DFT results

PBEsol gives fluorite-type CoSi2 (Fm-3m) a bulk modulus of 196 GPa. Experimentally, CoSi2 (Fm-3m) has a bulk modulus of 158 GPa (298 K, 660 Å film on Si(100), from fitted C11 and C12, Brillouin scattering).
PET-OMat-S (machine-learned potential) predicts that PbMg2CdZn2Se6 (Cm) has a bulk modulus of 36 GPa.
PBEsol predicts that Ca2AgO6I (R3) has a bulk modulus of 56 GPa.
PBEsol gives AgNi4Zn5 (P4/mmm) a bulk modulus of 155 GPa.
PBEsol predicts that Al2Se5 (I4/m) has a bulk modulus of 27 GPa.
r2SCAN predicts that Gd3InO (P-4m2) has a bulk modulus of 82 GPa.
HSE06 gives AgAl2B6 (P6/mmm) a bulk modulus of 191 GPa.
PET-OMat-S (machine-learned potential) gives Ag2YBiTe4 (P2/m) a bulk modulus of 47 GPa.